First-principles data

The (11-20) surface of KCuTe in P63/mmc (11.0 Å film) was studied in HSE12s, where its E_vac − E_VBM equals 4.61 eV.